r2SCAN gives hafnia (space group P2₁/c, No. 14) (baddeleyite structure, axes a < b < c, β = 100°, in biaxial tension in (100), equal strains in the plane, free along its normal) a Hf-O bond length (most elongated bond) under a biaxial strain of 0% of 2.231 Å, a Hf-O bond length (most elongated bond) under a biaxial strain of 0.8% of 2.255 Å, a Hf-O bond length (most elongated bond) under a biaxial strain of 2% of 2.294 Å, a Hf-O bond length (most elongated bond) under a biaxial strain of 3% of 2.337 Å, a Hf-O bond length (most elongated bond) under a biaxial strain of 4% of 2.399 Å and a Hf-O bond length (most elongated bond) under a biaxial strain of 4.8% of 2.478 Å.